First-principles data

Calculations on NbWTaSi6 (space group I4mm) with PET-OMat-S (machine-learned potential) yield a second-order elastic constant C44 of 163.3 GPa, a Voigt-Reuss-Hill Poisson ratio ν_VRH of 0.211, a polycrystalline longitudinal sound velocity of 6.682 km/s, an isotropic aggregate V_S of 4.045 km/s and a Debye temperature from elastic constants of 547.0 K.

With MACE-MPA-0 (machine-learned potential), we obtain for WMoB4 (space group P-3m1) (P-3m1 order with 0% unlike pairs) a second-order elastic constant C44 of 165.1 GPa, a maximum zone-centre phonon frequency ω_max of the modelled cell of 858.6 1/cm and a ΔE relative to the P-3m1 ordered structure (14% unlike pairs) of 4.023 meV per atom.